Computed values

Calculations on Mo5OsSi12 (C2/m) (compare: mixture) with DFT (LDA) yield a volume V calculated within the local density approximation (LDA) of 12.99 Å3/atom and an E_form calculated within the LDA of -0.521 eV/atom. Calculations on the (011) surface of CaLaGe3 (Fddd) with DFT-r2SCAN yield a surface energy γ of 0.57 J/m2. Calculations on Zn3BN3 (R3c) with DFT-r2SCAN yield a volume of 10.6 Å3/atom. Calculations on Ca2MgHg3O6 (P6_3/mcm) with DFT-HSE06 yield a theoretical minimum direct band gap of 3.77 eV. With DFT-r2SCAN, we obtain for ScTaBC (Cmcm) a rigidity modulus of 144 GPa and a Young's modulus of elasticity of 352 GPa. With DFT-r2SCAN, we obtain for CuCd26Se26Br (F-43m) a rigidity modulus of 15 GPa and a Young's modulus of elasticity of 41 GPa. Calculations on Cd2BeTe3 (P2_1/c) with a search for surface states (r²SCAN+rVV10) (remark: may differ on a face or cut of like energy) yield a theoretical energy depth to which empty surface states extend into the bandgap of 0.00 eV, a theoretical in-gap extent of occupied surface states above the bulk VBM of 0.00 eV and a theoretical energy range of the band gap covered by surface states of 0.00 eV. With DFT-r2SCAN, we obtain for TaRe2C2 (P63/mmc) a net spin moment of 0.00 μB per atom. Calculations on Ti3B8O6N8 (P2_1) with DFT-r2SCAN yield a formation energy of -2.02 eV/atom. With DFT (LDA), we obtain for Ga3Sn4Sb3O20 (Cmm2) a formation energy of -1.95 eV/atom. Calculations on Y2ScAlO6 (Cmc2_1) with r²SCAN+rVV10 yield a bulk modulus K of 156 GPa. With r²SCAN+rVV10, we obtain for AcIrO3 (Pnma) a net spin moment of 0.00 μB per atom.